r2SCAN+rVV10 with HSE06 band edges predicts that rhombohedral NaBiO3 (0001) on hexagonal WSe2 (0001) has a valence band lineup (NaBiO3 measured from WSe2) of -2.44 eV and a conduction band lineup (NaBiO3 measured from WSe2) of -1.22 eV.

r²SCAN gives the W impurity in Cu at T = 450 K a grain-boundary segregation free energy ΔG_seg of -0.372 eV, a strongest segregation energy of -0.516 eV and a lattice volume expansion per solute atom of 5.81 Å3.

HSE06 + SOC gives a Ge/Si0.15625Ge0.84375 heterostructure on a (001) Si0.5Ge0.5 substrate a conduction band lineup (Si0.15625Ge0.84375 measured from Ge) of -0.0505 eV, a valence band lineup (Ge measured from Si0.15625Ge0.84375) of 0.164 eV, a calculated band gap E_g of Ge of 0.681 eV and a calculated band gap E_g of Si0.15625Ge0.84375 of 0.794 eV.

r2SCAN+rVV10 gives Fm-3m Ag(111) on R-3m YOF(0001) a shortest film–substrate distance of 2.69 Å and an interface dipole Δ of 0.594 eV.

r2SCAN+rVV10 predicts that a cubic TiN (100)/tetragonal BiOF (001) junction has a shortest film–substrate distance of 2.13 Å and an interface dipole Δ of -0.288 eV.

r2SCAN+rVV10 with HSE06 band edges gives LaOBr on ZrNBr a conduction band lineup (LaOBr measured from ZrNBr) of 2.06 eV.

r2SCAN+rVV10 gives a tetragonal Ca4As2O (001)/cubic BaSnO3 (100) junction a separation work of 1.90 J m⁻², a shortest film–substrate distance of 2.33 Å and an interface dipole Δ of 0.334 eV.

r2SCAN+rVV10 with HSE06 band edges predicts that cubic AlAs (110) on perovskite KMgH3 (110) has a valence band lineup (AlAs measured from KMgH3) of 1.66 eV and a conduction band lineup (AlAs measured from KMgH3) of 0.0245 eV.

r2SCAN+rVV10 gives a hexagonal BN (0001)/tetragonal Cs2HgO2 (001) junction a separation work of 0.254 J m⁻², a shortest film–substrate distance of 3.41 Å and an interface dipole Δ of 0.231 eV.

r²SCAN gives the (10-10) surface of LaTiGe3 (space group P63/mmc) an E_surf of 1.15 J m⁻².

r2SCAN+rVV10 gives a cubic AuZn (110)/cubic La2O3 (110) junction (remark: this method failed a lab check: work of separation) a separation work of 1.25 J m⁻².

r2SCAN+rVV10 gives an orthorhombic Ag2GeS3 (010)/orthorhombic InVO4 (010) junction a separation work of 0.402 J m⁻², a shortest film–substrate distance of 1.86 Å and an interface dipole Δ of -0.302 eV.